Computed values

According to harmonic transition-state theory on r2SCAN+rVV10//rev-vdW-DF2, the reaction SiHCl2* → SiHCl* + Cl* on Ru(0001) (remark: the same calculation in rev-vdW-DF2 missed its lab check on barriers; the barrier may be far too high, as the path may not begin at the reactant's lowest pose) has a base-10 logarithm of the forward reaction rate constant in s⁻¹ at 200 °C of 5.5, a base-10 logarithm of the forward reaction rate constant in s⁻¹ at 300 °C of 6.7, a base-10 logarithm of the forward reaction rate constant in s⁻¹ at 400 °C of 7.6 and a log10 kb (s⁻¹ per site, unit coverages) at 300 °C of 0.9. According to harmonic transition-state theory on RPBE//rev-vdW-DF2, the H-transfer step from adsorbed CH₃CC to the Mo(321) surface, CH₃CC* → CH₂CC* + H* has a base-10 logarithm of the forward reaction rate constant in s⁻¹ at 200 °C of 8.7, a base-10 logarithm of the forward reaction rate constant in s⁻¹ at 300 °C of 9.4, a base-10 logarithm of the forward reaction rate constant in s⁻¹ at 400 °C of 9.9 and a log10 kb (s⁻¹ per site, unit coverages) at 300 °C of 6.3. According to harmonic transition-state theory on optB88-vdW//rev-vdW-DF2, Si(CH₃)₂(CHCH₂)(a) → Si(CH₃)(CHCH₂)(a) + CH₃(a), θ-CuAl₂(001), Al termination (remark: the same calculation in rev-vdW-DF2 missed its lab check on barriers) has a base-10 logarithm of the forward reaction rate constant in s⁻¹ at 200 °C of 2.0, a base-10 logarithm of the forward reaction rate constant in s⁻¹ at 300 °C of 3.9, a base-10 logarithm of the forward reaction rate constant in s⁻¹ at 400 °C of 5.3 and a log10 kb (s⁻¹ per site, unit coverages) at 300 °C of 2.3. At the harmonic transition-state theory on r2SCAN+rVV10//rev-vdW-DF2 level, the reaction Ni(cyclo[C(CHCH3)CHCHCHCH])(EtCp)* → Ni(EtCp)* + cyclo[C(CHCH3)CHCHCHCH]* on Ni(111) (remark: the same calculation in rev-vdW-DF2 missed its lab check on barriers; its magnetic state may differ from rev-vdW-DF2's) shows a base-10 logarithm of the forward reaction rate constant in s⁻¹ at 200 °C of 7.8, a base-10 logarithm of the forward reaction rate constant in s⁻¹ at 300 °C of 8.8, a base-10 logarithm of the forward reaction rate constant in s⁻¹ at 400 °C of 9.5 and a log10 kb (s⁻¹ per site, unit coverages) at 300 °C of 7.6. According to harmonic transition-state theory on optB88-vdW//rev-vdW-DF2, the transfer of SiCl₃ from adsorbed cyclo[CH(SiCl₃)CHCHCHCH] to the Si-terminated (112) face of tetragonal MoSi₂ to leave adsorbed Cp (remark: the same calculation in rev-vdW-DF2 missed its lab check on barriers; the saddle is mainly another motion than the bond's breaking) has a base-10 logarithm of the forward reaction rate constant in s⁻¹ at 200 °C of -3.5, a base-10 logarithm of the forward reaction rate constant in s⁻¹ at 300 °C of -0.5, a base-10 logarithm of the forward reaction rate constant in s⁻¹ at 400 °C of 1.6 and a log10 of the reaction probability per gas-surface collision at 300 °C of -2.8. At the harmonic transition-state theory on r2SCAN+rVV10//rev-vdW-DF2 level, the reaction Rh(acac)3* → Rh(CH3C(O)CHC(CH2)O)(acac)2* + H* on Rh(111) precovered with 3.8 CO per nm² (1.57 nm² cell, acac: acetylacetonate) (remark: the same calculation in rev-vdW-DF2 missed its lab check on clean surfaces' barriers; the barrier may be too high, as the path starts above the reactants' lowest state; the slab's lower magnetic state isn't used; may be too fast, as any rise to the separated fragments isn't counted) shows a base-10 logarithm of the forward reaction rate constant in s⁻¹ at 200 °C of 10.6, a base-10 logarithm of the forward reaction rate constant in s⁻¹ at 300 °C of 11.2 and a base-10 logarithm of the forward reaction rate constant in s⁻¹ at 400 °C of 11.5. At the harmonic transition-state theory on r2SCAN+rVV10//rev-vdW-DF2 level, the reaction Ti(N(CH3)2)3(Cp)* + H* → Ti(N(CH3)2)2(Cp)* + HN(CH3)2* on Al-terminated Al3Ti(110) (remark: the same calculation in rev-vdW-DF2 missed its lab check on barriers; may include the slab's own magnetism; a lower path, on which other bonds change too, may exist; only an estimate, as no saddle converged) shows a log10(kf/s⁻¹) at 200 °C, per site at unit coverages of -0.6, a log10(kf/s⁻¹) at 300 °C, per site at unit coverages of 1.8, a log10(kf/s⁻¹) at 400 °C, per site at unit coverages of 3.4 and a log10 kb (s⁻¹ per site, unit coverages) at 300 °C of -9.7. At the harmonic transition-state theory on RPBE//rev-vdW-DF2 level, the reaction SiIN(CH3)2* → N(CH3)2* + SiI* on Si/Ti-terminated C54-TiSi2(131) (axes a < b < c) (remark: a bond is so stretched that an adsorbate may be little more than its pieces; the barrier may be far too high, as the path may not begin at the reactant's lowest pose) shows a base-10 logarithm of the forward reaction rate constant in s⁻¹ at 200 °C of -2.5, a base-10 logarithm of the forward reaction rate constant in s⁻¹ at 300 °C of 0.5 and a base-10 logarithm of the forward reaction rate constant in s⁻¹ at 400 °C of 2.5. According to harmonic transition-state theory on RPBE//rev-vdW-DF2, the reaction cyclo[CCCCHCHCH]* → CCHCHCHCC* on Ir(111) has a base-10 logarithm of the forward reaction rate constant in s⁻¹ at 200 °C of 3.3, a base-10 logarithm of the forward reaction rate constant in s⁻¹ at 300 °C of 5.0, a base-10 logarithm of the forward reaction rate constant in s⁻¹ at 400 °C of 6.3 and a common logarithm of the rate constant of the back reaction in s⁻¹ at 300 °C of -1.8. According to harmonic transition-state theory on rev-vdW-DF2, the dissociation of adsorbed Mo(OH) into adsorbed Mo and adsorbed OH on the Si-terminated Mo₅Si₃(110) surface (remark: this method missed its lab check on barriers; an earlier saddle may be higher) has a base-10 logarithm of the forward reaction rate constant in s⁻¹ at 200 °C of 2.3, a base-10 logarithm of the forward reaction rate constant in s⁻¹ at 300 °C of 4.0, a base-10 logarithm of the forward reaction rate constant in s⁻¹ at 400 °C of 5.3 and a log10 kb (s⁻¹ per site, unit coverages) at 300 °C of 11.3. According to harmonic transition-state theory on optB88-vdW//rev-vdW-DF2, the elementary step cyclo[CH₂CH₂CH₂CH₂CHCH]* → cyclo[CH₂CH₂CH₂CHCHCH]* + H* on the N/Ti-terminated TiN(100) surface (remark: the same calculation in rev-vdW-DF2 missed its lab check on barriers) has a base-10 logarithm of the forward reaction rate constant in s⁻¹ at 200 °C of -0.3, a base-10 logarithm of the forward reaction rate constant in s⁻¹ at 300 °C of 1.8, a base-10 logarithm of the forward reaction rate constant in s⁻¹ at 400 °C of 3.4, a log10 kb (s⁻¹ per site, unit coverages) at 300 °C of 5.6 and a log10 of the reaction probability per gas-surface collision at 300 °C of -7.9. At the harmonic transition-state theory on r2SCAN+rVV10//rev-vdW-DF2 level, the bond-breaking step that turns adsorbed N(CH₃)₃ into adsorbed CH₃N(CH₂)CH₃ plus hydrogen adatom on Al/Ni-terminated NiAl(110) (remark: the same calculation in rev-vdW-DF2 missed its lab check on barriers) shows a base-10 logarithm of the forward reaction rate constant in s⁻¹ at 200 °C of 0.9, a base-10 logarithm of the forward reaction rate constant in s⁻¹ at 300 °C of 2.9, a base-10 logarithm of the forward reaction rate constant in s⁻¹ at 400 °C of 4.4, a log10 kb (s⁻¹ per site, unit coverages) at 300 °C of 4.8 and a log10 of the reaction probability per gas-surface collision at 300 °C of -4.9. According to harmonic transition-state theory on rev-vdW-DF2, the reaction CH2N* → CH2* + N* on Si-terminated MnP-type RhSi(011) (axes b < a < c) (remark: this method missed its lab check on barriers) has a base-10 logarithm of the forward reaction rate constant in s⁻¹ at 200 °C of -8.8, a base-10 logarithm of the forward reaction rate constant in s⁻¹ at 300 °C of -5.2, a base-10 logarithm of the forward reaction rate constant in s⁻¹ at 400 °C of -2.7 and a log10 kb (s⁻¹ per site, unit coverages) at 300 °C of 3.4. At the harmonic transition-state theory on r2SCAN+rVV10//rev-vdW-DF2 level, the reaction Al(N(CH3)2)2Cl* → Al(N(CH3)2)2* + Cl* on Al/Rh-terminated RhAl(110) (remark: the same calculation in rev-vdW-DF2 missed its lab check on barriers) shows a base-10 logarithm of the forward reaction rate constant in s⁻¹ at 200 °C of 9.0, a base-10 logarithm of the forward reaction rate constant in s⁻¹ at 300 °C of 9.9, a base-10 logarithm of the forward reaction rate constant in s⁻¹ at 400 °C of 10.5, a log10 kb (s⁻¹ per site, unit coverages) at 300 °C of 10.3 and a log10 of the reaction probability per gas-surface collision at 300 °C of 0.0. At the harmonic transition-state theory on RPBE//rev-vdW-DF2 level, the decomposition of adsorbed SiI₃OC(CH₃)(CHC(CH₃)(O)) to adsorbed acetylacetonate and adsorbed SiI₃ on the silicon-terminated (111) surface of CoSi₂ (acac: acetylacetonate) (remark: a lower, chelated state may have been missed; only an estimate, as no saddle converged; the reactant is unbound in this method, so this means little) shows a base-10 logarithm of the forward reaction rate constant in s⁻¹ at 200 °C of 4.3, a base-10 logarithm of the forward reaction rate constant in s⁻¹ at 300 °C of 6.0 and a base-10 logarithm of the forward reaction rate constant in s⁻¹ at 400 °C of 7.2. At the harmonic transition-state theory on r2SCAN+rVV10//rev-vdW-DF2 level, the reaction AlCl3F* → AlCl3* + F* on Al-terminated γ-TiAl(110) (remark: the same calculation in rev-vdW-DF2 missed its lab check on barriers; the slab's lower magnetic state isn't used) shows a base-10 logarithm of the forward reaction rate constant in s⁻¹ at 200 °C of 9.0, a base-10 logarithm of the forward reaction rate constant in s⁻¹ at 300 °C of 9.7, a base-10 logarithm of the forward reaction rate constant in s⁻¹ at 400 °C of 10.2 and a log10 kb (s⁻¹ per site, unit coverages) at 300 °C of 10.0. According to harmonic transition-state theory on r2SCAN+rVV10//rev-vdW-DF2, the decomposition of adsorbed Mo(HF)(NH)F₂ to adsorbed Mo(NH)F₂ and HF over the Mo/N-terminated (001) surface of β-Mo₂N (remark: the same calculation in rev-vdW-DF2 missed its lab check on barriers) has a base-10 logarithm of the forward reaction rate constant in s⁻¹ at 200 °C of 7.6, a base-10 logarithm of the forward reaction rate constant in s⁻¹ at 300 °C of 8.6, a base-10 logarithm of the forward reaction rate constant in s⁻¹ at 400 °C of 9.4 and a log10 kb (s⁻¹ per site, unit coverages) at 300 °C of 4.6. At the harmonic transition-state theory on r2SCAN+rVV10//rev-vdW-DF2 level, the surface reaction cyclo[CH(SiH₂)CHCHCHCH](ads) → Cp(ads) + SiH₂(ads) on δ-Ni₂Si(100) with Ni termination (b < a < c setting) (remark: the same calculation in rev-vdW-DF2 missed its lab check on barriers; no saddle, as the path falls straight to the products) shows a base-10 logarithm of the forward reaction rate constant in s⁻¹ at 200 °C of 6.7, a base-10 logarithm of the forward reaction rate constant in s⁻¹ at 300 °C of 8.0, a base-10 logarithm of the forward reaction rate constant in s⁻¹ at 400 °C of 8.9 and a log10 kb (s⁻¹ per site, unit coverages) at 300 °C of 8.4.